Simulation summary

Within PBEsol on rescaled r2SCAN geometries, the bound H–vacancy pair, with the vacancy on the Pt site, in PtAl2 [Fm-3m] (remark: not checked against measurements) is found to have a log10 of the vacancy concentration per host atom required to trap 50% of the H at 100 °C of -6.9, a log10 of the vacancy concentration per host atom required to trap 50% of the H at 400 °C of -4.1 and a log10 of the vacancy concentration per host atom required to trap 50% of the H at 800 °C of -2.7.
a T-phase (P42/nmc) Hf0.5Zr0.5O2 (101) film with 5 layers of metal ions and vacuum on both sides (indexed on a 3.6 × 3.6 × 5.2 Å cell, Hf and Zr in alternate planes, with 3 H2O taken up on each face per 45 Å² cell) was studied in r2SCAN+rVV10 (remark: not checked against measurements; it may have no barrier to the lower form; sensitive to the arrangement of H; only metastable), where its effective coordination number in cation layer 1, counted from the surface with the higher vacuum level equals 5.9, its effective coordination number in cation layer 2, counted from the surface with the higher vacuum level equals 6.2, its effective coordination number in cation layer 3, counted from the surface with the higher vacuum level equals 6.4, its effective coordination number in cation layer 4, counted from the surface with the higher vacuum level equals 6.3 and its effective coordination number in cation layer 5, counted from the surface with the higher vacuum level equals 5.9.
Within DFT (PBEsol), polar orthorhombic (Pca21) ZrO2 with In on 3.12% of the cation sites and Nb on 3.12% of the cation sites (stress-free, one quasi-random Zr30InNbO64 cell, uniform polarization reversal with oxygen crossing the cation planes, through Pbcm) (remark: not checked against measurements) is found to have an energy barrier for polarization reversal of 133.1 meV per formula unit, a ΔE(reversed − initial), same dopant site occupancy of 0.0 meV per formula unit and a c-axis spontaneous polarization, half the polarization change on switching of 66.5 μC/cm².
The reaction Si(nBu)(OH)3 → Si(nBu)(OH)2* + OH* (Si(nBu)(OH)3 = butyltrihydroxysilane) on clean (0001) facet of Ru (1.01 nm² cell) was studied in r2SCAN+rVV10, where its Si–O separation at the saddle point for the bond that breaks equals 2.24 Å and its lower bound on the magnitude of the imaginary vibrational frequency at the transition state equals 167 1/cm.
Within r2SCAN ΔSCF, an O atom (neighbours Ga at 1.90 Å (which has 3 O), Zn at 1.97 Å (4 O), In at 2.14 Å (5 O); 1.94 Å from the defect) at an O vacancy holding one H (charge -1; as H on metal; the missing O was bonded to 3 Ga; nearest metals Ga at 1.9 Å, Ga at 2.4 Å, Ga at 2.5 Å, Ga at 2.7 Å and Zn at 3.4 Å) in amorphous InGaZnO4 (cooled at 3 K/ps) (remark: not checked against measurements; a learned potential made the glass; it may ionize in a larger cell; metals trap two of the electrons, and in HSE06 such forms are almost never as stable as charge +1; without the cell's charged background, about 0.2 eV higher per unit of positive charge) is found to have an O 1s core-level shift (CLS) from the mean O binding energy in the pristine film of -0.82 eV.
An O atom (neighbours Ga at 1.88 Å (which has 4 O), In at 2.09 Å (5 O), In at 2.18 Å (5 O), In at 2.58 Å (6 O); 2.48 Å from the defect) at an O vacancy (charge +2; the missing O was bonded to 3 In; nearest metals In at 2.3 Å, In at 2.3 Å, In at 2.5 Å, In at 3.1 Å and In at 3.2 Å) in amorphous In-Ga-Zn oxide (In:Ga:Zn = 10:1:1) was studied in r2SCAN meta-GGA (remark: not checked against measurements; a learned potential made the glass; without the cell's charged background, about 0.2 eV higher per unit of positive charge; with the core hole its sign may differ), where its initial-state ΔBE(O 1s) vs. the O mean in the defect-free film equals 0.56 eV and its change in the atom's initial-state O 1s binding energy on introducing the defect equals 0.38 eV.
Within r2SCAN meta-GGA, a Zn atom (bonded to 4 O; 2.38 Å from the defect) at interstitial H (charge -1; as a hydroxyl; nearest metals Zn at 2.4 Å, Zn at 2.4 Å, Zn at 2.6 Å, In at 2.6 Å and In at 2.7 Å) in a-InGaZnO (In:Ga:Zn = 3:1:2) (remark: such values missed their lab check; a learned potential made the glass; it may ionize in a larger cell; metals trap two of the electrons, and in HSE06 such forms are almost never as stable as charge +1) is found to have a zinc-67 quadrupolar coupling C_Q of 11.1 MHz and an asymmetry parameter η of the electric field gradient tensor of 0.75.
Interstitial O (O_i) diffusion in TiN [Fm-3m] (under 1 bar of O2, as if the solution stayed dilute and no compound formed) was studied in r2SCAN + harmonic transition-state theory (remark: not checked against measurements), where its base-10 logarithm of the permeability in atoms per meter per second at 100 °C equals -26.7, its base-10 logarithm of the permeability in atoms per meter per second at 400 °C equals -6.8 and its base-10 logarithm of the permeability in atoms per meter per second at 800 °C equals 2.5.
The reaction [C4H9S]* + Hf(OiPr)4 → OiPr* + [C4H9S]Hf(OiPr)3* (Hf(OiPr)4 = tetraisopropoxohafnium) at a full inhibitor layer of butanethiol (bound by BuSH → C4H9S* + ½ H2; 6.1 per nm²) on clean (111) facet of Cu (1.48 nm² cell, gas at 10 Pa) was studied in transition-state theory on r2SCAN+rVV10 (remark: not checked against measurements; a higher saddle may lie on the way; a product has no bond to the surface, and might desorb; a surface atom is drawn up, over an unknown barrier; an inhibitor lifts off the surface, over an unknown barrier; an unconfirmed saddle; the product can fall back, so it assumes a further step that takes 1 s; the separated products may be too high; with estimated vibrations), where its log10 of the site-normalised net rate (s⁻¹) at 150 °C, parallel reactions not considered equals -46.6, its log10 of the site-normalised net rate (s⁻¹) at 250 °C, parallel reactions not considered equals -41.0 and its log10 of the site-normalised net rate (s⁻¹) at 350 °C, parallel reactions not considered equals -37.2.
An H atom (neighbours Zn at 1.67 Å (which has 3 O), Zn at 1.75 Å (3 O), Zn at 2.17 Å (4 O); nearest O at 2.34 and 2.66 Å) at interstitial H (charge -1; as H on metal; nearest metals Zn at 1.7 Å, Zn at 1.8 Å, Zn at 2.2 Å, Zn at 2.7 Å and Zn at 2.9 Å) in amorphous In-Ga-Zn oxide (In:Ga:Zn = 1:1:4) was studied in LAK on r2SCAN geometries (remark: such values missed their lab check, which had only other elements; a learned potential made the glass; usually not the lowest form at this charge; the sign means little, as η is near 1), where its nuclear quadrupole coupling constant C_Q of ²H equals 0.046 MHz and its asymmetry parameter η of the electric field gradient tensor equals 0.90.
the gas-phase reaction GaEt3(CO) → GaEt3 + CO was studied in PBE0-D3(BJ) (remark: this method missed its lab check), where its bond strength as the dissociation enthalpy at T = 298 K equals 21.7 kJ mol⁻¹ and its reaction entropy at 298 K and 1 bar equals 128 J/(mol K).
Within DFT (PBEsol), an ordered substitutional alloy with Y occupying 1/2 of the Al sites in AlN [P63mc] (wurtzite structure, neutral AlYN2 cell of symmetry P3m1, Y fills whole (0001) planes, in shear on (10-10) along [-12-10], other stresses relaxed) (remark: not checked against measurements; earlier instabilities weren't tested) is found to have an ideal shear strength (first maximum of the true stress) of 5.18 GPa, a γ_eng at τ_peak of 15.8 % and a relative change in theoretical shear strength compared with the undoped material of -69.1 %.
the gas-phase dissociative ionization e⁻ + GeCl(OMe) → GeCl⁺ + OCH3 + 2 e⁻ was studied in B2GP-PLYP-D3(BJ)//ωB97X-D3(BJ) (remark: not checked against measurements), where its thermochemical threshold Eth(0 K) equals 11.32 eV.
Within ωB97M(2)//PBE0-D3(BJ), the gas-phase reaction Ta(NtBu)(OiPr)3 → Ta(NtBu)H(OiPr)2 + Me2CO (remark: not checked against measurements) is found to have a 298 K reaction enthalpy of 198.0 kJ mol⁻¹.
Within r2SCAN meta-GGA, missing oxygen atom in amorphous In-Ga-Zn oxide with In, Ga and Zn in the atomic ratio 1:3:2 (mean over O sites bonded to 1 In + 1 Ga + 1 Zn) (remark: a learned potential made the glass; not checked against measurements) is found to have a ΔE_site relative to the average oxygen site (charge +2) of 0.00 eV.
the gas-phase reaction AlCl2(OtBu) → AlCl(OtBu) + Cl was studied in PBE0-D3(BJ), where its d(Al-Cl) to the leaving ligand in the reactant equals 2.083 Å, its total Mayer-Wiberg bond order to the leaving ligand equals 0.93, its relaxed force constant of the cleaved bond, before cleavage equals 265 N/m, its atoms-in-molecules (AIM) charge on the leaving ligand in the reactant equals -0.82 e and its electronic dissociation energy to frozen fragments equals 486 kJ mol⁻¹.